Sc2Rh5CuB2 in P4/mbm, neutral Cu-on-Rh antisite (4-fold site), 40-atom cell / r2SCAN meta-GGA / density of states within about 0.4 eV of the Fermi level 0.448 states/eV per atom